r2SCANh run on Mn7F16 (space group R-3) finished: band gap by r2SCANh = 1.64 eV, excess of the least direct gap over the band gap by r2SCANh = 0.00 eV
r2SCANh run on Gd3Cu3Sb4 (space group I-43d) finished: band gap by r2SCANh = 0.57 eV, excess of the least direct gap over the band gap by r2SCANh = 0.05 eV
r2SCANh run on CsGdS4 (space group P4/nbm) finished: band gap by r2SCANh = 2.07 eV, excess of the least direct gap over the band gap by r2SCANh = 0.27 eV
r2SCANh run on Mn5O8 (space group C2/m) finished: band gap by r2SCANh = 2.08 eV, excess of the least direct gap over the band gap by r2SCANh = 0.02 eV